Simulation summary

## a free-standing (010) film of 4 cation layers cut from non-polar orthorhombic (Pbcn) HfO2, indexed on a 4.9 × 5.7 × 5.2 Å cell, bare
r²SCAN+rVV10 results
remark: not checked against measurements
surface stress along the cell's 4.90 Å edge (positive if tensile): 1.02 N/m
surface stress perpendicular to the cell's 4.90 Å edge (positive if tensile): 3.39 N/m
magnitude of the shear surface stress along the cell's 4.90 Å edge: 4.63 N/m